Formula & System & Functional & Remark & γ_surf (mean of both faces, relative to the equally strained crystal and free H2O at 0 K) [J/m²] & Energy relative to the bulk monoclinic (P21/c) phase without strain and free H2O at 0 K [meV per cation] & Energy of the equally strained parent crystal relative to the unstrained bulk monoclinic (P21/c) phase [meV per cation] & ΔE per surface charge pair added by H2O uptake, vs. the bare slab (negative if favorable) [eV] \\
\hline
free-standing ZrO2 slab (parent phase: polar orthorhombic Pca21, orientation: (111), cation layers: 5) & polar c direction, ε_∥ = -1.5% (biaxial), each 44 Å² cell carrying 1 extra OH⁻ on its positive surface and 1 extra H⁺ on its negative surface & r2SCAN on r2SCAN+rVV10 geometries & not checked against measurements & 0.9 & 316.5 & 74.2 & -2.324 \\